{"formula": "a-SiO₂ with a low mass density", "case": "one H2O molecule", "xc": "transition-state theory on r²SCAN+rVV10", "remark": "not checked against measurements; the glass is a bond-switching model; uncertain by an order of magnitude or more; a real film may be far more permeable; in some cells what the saddle joins is unconfirmed, or a lower path may be missing, or the top is approximate, as no saddle converged, or one of the path's saddles is unconfirmed, so the barrier may be too low", "5-cell median of log₁₀ permeability at 200 °C in the dilute limit, with permeability in mol·m/(m²·s·Pa)": -12.0, "5-cell median of log₁₀ permeability at 400 °C in the dilute limit, with permeability in mol·m/(m²·s·Pa)": -12.5, "5-cell median of log₁₀ permeability at 900 °C in the dilute limit, with permeability in mol·m/(m²·s·Pa)": -12.9}